Calculations on Cl5Cs2NbO (I4mm) with r²SCAN+D3(BJ) yield a static dielectric constant ε0 of 7. Calculations on C2Ti3Zr (Pm) with r²SCAN yield a density of 5.036 g/cc, a mean NN distance of 2.137 Å, a lattice parameter a of 5.301 Å, a lattice constant b of 3.147 Å, a lattice constant c of 5.444 Å and a lattice parameter β (conventional cell) of 110.0 °. Calculations on B2 CoSi (under +6.75% shear between [001] and [110]) with LDA yield a magnetization M of 0.1 μB per atom. With PET-OMat-S+D3(BJ) (machine-learned potential), we obtain for As3BiCd2Sn2 (C2) a softest optical mode frequency at q = 0 (negative if unstable) of 29.34 cm⁻¹.